1. CuAu-I ordered In0.5Ga0.5As, Be-for-Ga substitution, model alloy with In and Ga in alternate (001) planes (real material mostly random), defect charge -1, D2d local symmetry: HSE06 at r2SCAN's lattice Be–As separation averaged over 4 neighbours of the defect's beryllium atom (64-site supercell, single-k-point sampling) 2.324 angstrom
2. gaseous ScEt3, name: triethylscandium: G0W0@ωB97X-D3(BJ)//ωB97X-D3(BJ) (remark: not checked against measurements) binding energy of the occupied level numbered 1 from the HOMO, degenerate sets counted once 8.0 eV, binding energy of the occupied level numbered 2 from the HOMO, degenerate sets counted once 8.6 eV, binding energy of the occupied level numbered 3 from the HOMO, degenerate sets counted once 12.3 eV, binding energy of the occupied level numbered 4 from the HOMO, degenerate sets counted once 12.8 eV, binding energy of the occupied level numbered 5 from the HOMO, degenerate sets counted once 13.0 eV, binding energy of the occupied level numbered 6 from the HOMO, degenerate sets counted once 14.6 eV
3. amorphous oxide of In and Zn in the atomic ratio 1:2, Zn atom (with a share of the trapped electrons; neighbours O at 1.98, 2.02 and 2.06 Å; nearest metal In at 2.71 Å; 1.79 Å from the defect) at an O vacancy with one H 3.9 Å away (charge -1; as H on metal; the missing O was bonded to 1 In and 3 Zn; the metals nearest to the vacant site are In at 1.7 Å, Zn at 1.8 Å, In at 2.4 Å, In at 2.5 Å and Zn at 3.2 Å): r²SCAN (remark: a learned potential made the glass; it may ionize in a larger cell; metals trap two of the electrons, and in HSE06 such forms are almost never as stable as charge +1; includes a lasting rearrangement of the glass) defect-induced increase in the s-electron population of the atom's sphere 0.05
4. hydroxylated hexagonal La2O3(0001), with 10.0 OH per nm², O atom (in C6H17N2OZr; bonded to H and Zr, and to La of the surface; accepting an H bond from O) of the adsorbed product of the step O-Zr(NEtMe)3* + H2O → O-Zr(NEtMe)2(OH)* + HNEtMe (earlier: Zr(NEtMe)4 binds at O-H and loses NEtMe as HNEtMe), coverage 0.83 per nm²: r2SCAN ΔSCF on r2SCAN+rVV10 geometries (remark: its lab check passed, but had no case like this; one of several forms of this termination; the surface is metastable, as it has a lower form; the product may have lower forms; a little less sure, as it converged slowly) O 1s core ionization energy (relative to the vacuum level of the surface with no adsorbate, calibrated using one experimental peak) 535.05 eV